First-principles data

- F₂OTa (P4/mmm): r²SCAN+rVV10, from the Fermi surface average Drude plasma frequency 3.15 eV
- Cd₃NdP₃ (P6₃/mmc): DFT (r2SCAN) E_f -0.6 eV per atom
- AuTlZr (F4̄3m), temperature: 300: hybrid DFT (HSE06) κL along the highest-κL direction (BTE, HSE06, 300 K) 9.48 W/m·K, isotropic average of κl at 300 K in the absence of isotopic disorder (HSE06 Boltzmann transport calculation) 9.51 W/m·K, four-phonon scattering rate normalized to the total rate for heat-carrying phonons at 300 K (BTE at the HSE06 level) 6.0 %, κ-weighted median phonon MFP (HSE06, BTE, 300 K) 129.7 nm, lattice contribution to the a-axis thermal conductivity at 300 K (HSE06 + BTE) 9.48 W/m·K, b-axis lattice thermal conductivity at 300 K (HSE06, phonon BTE) 9.48 W/m·K
- Al₂₈Cd₃CrSb₃₂ (P4̄3m): r²SCAN+rVV10 E_f -0.2 eV per atom
- Ga₂O₄V (Imma): DFT (r2SCAN) bulk modulus 198 GPa
- (0001) AsCu₂PS₂ surface (P3₁): DFT (r2SCAN) (remark: may be polar) E_surf 0.5 J/m^2
- Be16BC7 (R-3m): DFT (r2SCAN) modulus of rigidity (G) 221 GPa, elastic modulus 484 GPa
- Br₂CdTeZn (Imm2): DFT (r2SCAN) bulk modulus 13 GPa
- Ge₂SbSc₃Te₈ (Cm): r²SCAN+rVV10 E_f -0.7 eV per atom
- Ba₂N₈Si₅ (Pmn2₁): hybrid DFT (HSE06) calculated band gap 4.1 eV; vs lab value: optical gap 4.0 eV (reflection spectrum)
- BiLu₃Mo₂O₁₂ (P2/c), temperature: 300: r²SCAN+U maximum directional κL at 300 K from the r2SCAN+U phonon Boltzmann transport equation 3.29 W/m·K, directionally averaged isotopically pure lattice thermal conductivity κ_lat at 300 K from the Boltzmann transport equation with r²SCAN+U 3.08 W/m·K, Γ_4ph/Γ_total of heat-carrying phonons at 300 K (r2SCAN+U, BTE) 5.5 %, thermal-conductivity-weighted median phonon mean free path Λ50 at 300 K (Boltzmann transport, r2SCAN with Hubbard U) 36.2 nm, lattice thermal conductivity along the a axis at 300 K from the Boltzmann transport equation with r2SCAN+U 3.10 W/m·K, lattice thermal conductivity along the b axis at 300 K (BTE, r2SCAN+U) 3.29 W/m·K
- BrH₄K₃Ni (P4/nmm), temperature: 300: DFT (r2SCAN) κph ∥ c (300 K, BTE, r2SCAN) 0.97 W/m·K